We ran ωB97X-D3(BJ) on the gas-phase protolysis Co(tmeda)Cl2 + H2O2 → Co(tmeda)(OOH)Cl + HCl (tmeda: tetramethylethylenediamine) and found that its newly formed Co–O bond distance in product 1 is 1.86 angstrom, its Co–O Mayer bond order in the first product (new bond) is 0.85, its partial atomic charge (Hirshfeld) on Co in product 1 is 0.26 e, its distance between the newly bonded H and Cl atoms in the second product is 1.28 angstrom and its MBO of the newly formed H–Cl bond in product 2 is 0.99.